Simulation summary

monoclinic NiRuSb4 in P2/m | DFT-r2SCAN | plasma frequency 3.17 eV | rms Fermi velocity 6.33 ×10⁵ m/s | resistivity times mean free path 31.8 ×10⁻¹⁶ Ω m² | lowest plasma frequency 2.03 eV | highest plasma frequency 4.39 eV | resistivity times mean free path along best axis 17.5 ×10⁻¹⁶ Ω m²
monoclinic Ag11SrZn in C2/m | DFT-r2SCAN | plasma frequency 5.89 eV | rms Fermi velocity 9.19 ×10⁵ m/s | resistivity times mean free path 13.8 ×10⁻¹⁶ Ω m² | lowest plasma frequency 5.19 eV | highest plasma frequency 6.32 eV | resistivity times mean free path along best axis 12.4 ×10⁻¹⁶ Ω m²
monoclinic GeTe5Y5 in C2/m | r²SCAN+rVV10 | plasma frequency 2.61 eV | rms Fermi velocity 5.96 ×10⁵ m/s | resistivity times mean free path 43.7 ×10⁻¹⁶ Ω m² | lowest plasma frequency 2.41 eV | highest plasma frequency 2.95 eV | resistivity times mean free path along best axis 35.4 ×10⁻¹⁶ Ω m²
tetragonal TaW in P4/nmm | DFT-r2SCAN | plasma frequency 7.43 eV | rms Fermi velocity 7.81 ×10⁵ m/s | resistivity times mean free path 7.30 ×10⁻¹⁶ Ω m² | lowest plasma frequency 7.17 eV | highest plasma frequency 7.56 eV | resistivity times mean free path along best axis 7.03 ×10⁻¹⁶ Ω m²
cubic ScZr7 in Fm-3m | DFT-r2SCAN | plasma frequency 5.24 eV | rms Fermi velocity 4.17 ×10⁵ m/s | resistivity times mean free path 7.88 ×10⁻¹⁶ Ω m²
monoclinic Al2MnTe6Tl3 in C2/m | r²SCAN+rVV10 | plasma frequency 2.06 eV | rms Fermi velocity 3.82 ×10⁵ m/s | resistivity times mean free path 50.5 ×10⁻¹⁶ Ω m² | lowest plasma frequency 1.91 eV | highest plasma frequency 2.30 eV | resistivity times mean free path along best axis 43.0 ×10⁻¹⁶ Ω m²
tetragonal Ag2EuSi2 in I4/mmm | DFT-r2SCAN | plasma frequency 3.72 eV | rms Fermi velocity 4.95 ×10⁵ m/s | resistivity times mean free path 18.2 ×10⁻¹⁶ Ω m² | lowest plasma frequency 3.46 eV | highest plasma frequency 4.20 eV | resistivity times mean free path along best axis 15.0 ×10⁻¹⁶ Ω m²
monoclinic Ga6NiPt in C2/m | DFT-r2SCAN | plasma frequency 6.13 eV | rms Fermi velocity 8.54 ×10⁵ m/s | resistivity times mean free path 11.7 ×10⁻¹⁶ Ω m² | lowest plasma frequency 5.72 eV | highest plasma frequency 6.54 eV | resistivity times mean free path along best axis 10.3 ×10⁻¹⁶ Ω m²